Computed values

1. H-passivated Si(100)-2×1 surface made up of H–Si–Si–H dimers, band of the skeletal bend at CH bonded to two C and Si (mixed with the Si-C stretch of CH bonded to two C and Si; bend of CH bonded to two C; the lower in wavenumber of 2 such; one mode per cell) at the reacting site after the step Si-H* + CoCp2 → Si-C5H5* + CoH(C5H5), 1.2 nm² supercell: rev-vdW-DF2 (remark: the product may have lower forms) harmonic frequency 672 cm-1
2. GaMe3 adsorbed on GaN(0001), with H on three in four of the top Ga atoms, molecularly adsorbed at 0.95 per nm²: r²SCAN+rVV10 (remark: the slab has an unscreened polarization field; at best metastable, as a reacted form is lower in r2SCAN+rVV10; a bond of the surface opens) shortest bond from adsorbate C to surface Ga 2.31 Å, shortest bond from adsorbate Ga to surface H 1.73 Å, maximum change in Ga–C bond length upon adsorption 0.091 Å, maximum change in C–H bond length upon adsorption 0.014 Å
3. bilayer model 2 of a-SiO₂ on top of a-InGaZnO₄, In atom (bonded to 5 O at 2.05 to 2.21 Å; 5.7 Å from the defect's centre; 3.4 Å into the amorphous InGaZnO4 from the interface) at an O vacancy with added H (charge +3; 0.6 Å into the amorphous InGaZnO4 from the interface) in a stack: HSE06 hybrid DFT (remark: one small model of the interface; includes a wider rearrangement of the stack; atoms move off their sites; the passivant doesn't stay bonded at the defect) q_IAO(In) in the ground state 1.24 e
4. (111) surface of TiN with a full NH overlayer where the next nitrogen layer would lie, S atom (in F4S, which has no bond to the surface; bonded to 4 F) of reacted SF6 (split into F4S (with no bond to the surface) and 2 × F (on Ti)), at a coverage of 1.08/nm²: r²SCAN ΔSCF on r²SCAN+rVV10 geometries (remark: its lab check passed, but had no case like this; an idealized termination; other products may be lower; a charge-transfer final state, so the main line may lie higher) BE(S 2p3/2) relative to the Fermi edge with single-line experimental calibration 168.45 eV
5. transition state of the gas-phase protolysis SiH3N(CH3)2 + (CH3)2NNH2 → SiH2(N(CH3)2)(NHN(CH3)2) + H2, S = 0 pathway: ωB97X-D3(BJ) H–H distance of the bond being formed 1.11 Å, Mayer bond order of the forming H-H bond 0.44
6. O vacancy with 2 Al occupying the place of 2 neighboring Hf in the interfacial region of amorphous HfO₂ on amorphous SiO₂, 1.2 Å from interface 1 on the amorphous HfO₂ side: HISS (remark: one site in one model; shallow levels aren't counted; a nearby site is lower; a lower state of another sort isn't counted; includes a wider rearrangement of the stack) equilibrium charge state for E_F = E_VBM of a-HfO₂ 2 e, thermodynamically stable charge state for E_F at the a-HfO₂ CBM -2 e
7. chlorinated monoclinic HfO2(-111), with 9.2 Cl per nm², reaction Hf(NH2)3* + Cl* → Hf vacancy + HfCl(NH2)3(g) at a top Hf atom (originally bonded to 4 O and 3 Cl), 1.31 nm² cell: rev-vdW-DF2//r²SCAN+rVV10 (remark: not checked against measurements; includes the strain of a crowded layer; may include a rearrangement of the surface) ΔE_des of the etch product 3.34 eV
8. amorphous In-Zn oxide (In:Zn = 1:2), O atom (bonded to 3 In and 1 Zn; 3.19 Å from the defect) at an O vacancy (charge 0; the missing O was bonded to 1 In and 3 Zn; nearest metals Zn at 1.6 Å, In at 1.6 Å, Zn at 2.2 Å, Zn at 2.8 Å and In at 3.3 Å): r2SCAN meta-GGA (remark: not checked against measurements; a learned potential made the glass; it may ionize in a larger cell; with the core hole its sign may differ) initial-state contribution to the O 1s binding energy shift from the average over O atoms in the defect-free film -0.03 eV, defect-induced initial-state shift in the O 1s binding energy of the same atom -0.26 eV
9. In-Zn-O in the amorphous phase (In:Zn at. ratio 5:1), In atom (bonded to 5 O; 3.63 Å from the defect) at interstitial H (charge -1; as H on metal; nearest metals In at 1.9 Å, In at 1.9 Å, In at 3.1 Å, In at 3.3 Å and Zn at 3.4 Å): r2SCAN meta-GGA (remark: not checked against measurements; a learned potential made the glass; usually not the lowest form at this charge; without the cell's charged background, about 0.2 eV higher per unit of positive charge; with the core hole its sign may differ) initial-state contribution to the In 1s binding energy shift from the average over In atoms in the defect-free film -0.07 eV, defect-induced initial-state shift in the In 1s binding energy of the same atom -0.04 eV
10. bcc iron, Re_Fe center: RPBE (remark: this method missed its lab check) principal value of the isotropic elastic dipole tensor, P (positive = expansive) 6.2 eV
11. InGaZnO₄ (amorphous, quench rate = 3 K/ps), O atom (bonded to 2 In and 1 Ga; to 3 In and 1 Ga without the defect; 2.63 Å from the defect) at an O vacancy (charge +2; the missing O was bonded to 2 In, 1 Ga and 1 Zn; nearest metals Zn at 2.3 Å, Ga at 2.3 Å, In at 2.4 Å, In at 2.4 Å and Zn at 3.7 Å): HSE06 on r²SCAN geometries (remark: such values missed their lab check; a learned potential made the glass) ¹⁷O NMR quadrupolar coupling parameter C_Q 3.65 MHz
12. a single Cu adatom at a close-packed step of Ni(100): r²SCAN+rVV10 (remark: this method missed its lab check on metal adatoms) E_ad at the lower side of the step edge (isolated-atom reference, negative = stable) -4.065 eV